Simulation summary

At the HSE06 level, Pd_C in C (Fd-3m) (charge +2) (remark: from a small supercell, whose images affect the defect strongly) shows a Pd–C distance to the 4 nearest C neighbors of 1.83 Å and a Pd–C bond-stretching force constant (4 nearest C neighbours) of 26.5 eV/Å².